DFT results

The band of the antisymmetric Si-H stretch of SiH3 bonded to Si (2 modes per cell) at the reacting site after the step SiH4(g) → SiH3* + H* (at an adatom and the nearest rest atom (bare Si and bare Si)) on clean Si(111)-2×2 with adatoms (computational cell 1.5 nm² in area) was studied in r2SCAN+rVV10 (remark: the product may have lower forms), where its harmonic band position averaged over modes with intensities as weights equals 2203 cm⁻¹, its Morse-corrected vibrational frequency equals 2126 cm⁻¹ and its harmonic frequency of the deuterated isotopologue (D replacing H) equals 1592 cm⁻¹.